r2SCAN+rVV10 predicts that an NbOI2-type monolayer of NbOF2 (uniform polarization reversal at fixed lattice, s is the path length over all atoms) (remark: not checked against measurements) has an energy relative to the starting structure at path length s = 0.77 Å of 0.1 meV per 8-atom cell, an energy relative to the starting structure at path length s = 0.86 Å of 0.1 meV per 8-atom cell and an energy relative to the starting structure at path length s = 0.94 Å of 0.0 meV per 8-atom cell.